Computed values

| Formula | System | Theory | Remark | Segregation energy from its most stable site in bulk NiAl (negative if bound) [eV] |
|---|---|---|---|---|
| interstitial C at the asymmetric 52.2° grain boundary (3 -4 0)/(2 -11 10) (Σ75) in CsCl-type NiAl | site ranked 2 of 108 from the most stable by a learned potential, 0.81 solute atoms per nm² | r²SCAN | not checked against measurements; may depend on the cell's size | -1.82 |